Crystal & Case & Theory & Result \\
\hline
gas-phase ligand-exchange intermediate for MoCl$_{5}$ + Al(N(CH$_{3}$)$_{2}$)3 → Mo(N(CH$_{3}$)$_{2}$)Cl$_{4}$ + Al(N(CH$_{3}$)$_{2}$)2Cl & doublet, with both the old and the new bonds & ωB97X-V & Mo-Cl distance (bond that the reaction breaks) 2.56 Å; Mo-Cl Mayer bond order (bond that the reaction breaks) 0.65; Al-N distance (bond that the reaction breaks) 2.01 Å; Al-N Mayer bond order (bond that the reaction breaks) 0.52; Mo-N distance (bond that the reaction forms) 2.16 Å; Mo-N Mayer bond order (bond that the reaction forms) 0.65 \\
pre-reaction complex of the gas-phase protonolysis MoOCl$_{4}$ + CH$_{3}$C(O)OH → MoO(CH$_{3}$C(O)O)Cl$_{3}$ + HCl & singlet & ωB97X-D3(BJ) & Mo-Cl distance (bond that the reaction breaks) 2.37 Å; Mo-Cl Mayer bond order (bond that the reaction breaks) 0.90; H-O distance (bond that the reaction breaks) 0.99 Å; H-O Mayer bond order (bond that the reaction breaks) 0.89; Mo-O distance (bond that the reaction forms) 2.35 Å; Mo-O Mayer bond order (bond that the reaction forms) 0.24 \\